{"formula": "ordered Rb0.5Na0.5O", "sg": "P6_3/mmc", "xc": "r2SCAN", "remark": "the crystal is unstable", "O2 release energy [eV per molecule]": 1.19}
{"formula": "Rb5TlO4", "sg": "Pmmn", "xc": "r2SCAN", "remark": "the crystal is unstable", "O2 release energy [eV per molecule]": 3.92}
{"formula": "Cs2K2RhO4", "sg": "C2/m", "xc": "r2SCAN", "remark": "the crystal is unstable", "O2 release energy [eV per molecule]": 4.74}
{"formula": "Na2CrO4", "sg": "Cmcm", "xc": "r2SCAN", "O2 release energy [eV per molecule]": 3.89, "first-step weight loss due to O2 release [%]": 9.9}
{"formula": "Ba2YbReO6", "sg": "Fm-3m", "xc": "r2SCAN", "O2 release energy [eV per molecule]": 6.97, "first-step weight loss due to O2 release [%]": 5.5}
{"formula": "Sr2GdOsO6", "sg": "C2/m", "xc": "r2SCAN", "remark": "the crystal is unstable", "O2 release energy [eV per molecule]": 4.61}
{"formula": "double perovskite LiSr2OsO6", "xc": "r2SCAN", "O2 release energy [eV per molecule]": 3.05, "first-step weight loss due to O2 release [%]": 2.7}
{"formula": "CaO2", "sg": "I4/mmm", "xc": "r2SCAN", "remark": "the crystal is unstable", "O2 release energy [eV per molecule]": -0.39}
{"formula": "Ca4U2O9", "sg": "Cc", "case": "species: O2", "xc": "r2SCAN", "O2 release energy [eV per molecule]": 8.67, "first-step weight loss due to O2 release [%]": 2.1}
{"formula": "Sr2WO5", "sg": "C2/m", "xc": "r2SCAN", "O2 release energy [eV per molecule]": 7.62, "first-step weight loss due to O2 release [%]": 3.6}
{"formula": "Cs2CrO4", "sg": "C2/m", "xc": "r2SCAN", "remark": "the crystal is unstable", "O2 release energy [eV per molecule]": 5.29}
{"formula": "CsKCrO4", "sg": "P3m1", "xc": "r2SCAN", "remark": "the crystal is unstable", "O2 release energy [eV per molecule]": 4.64}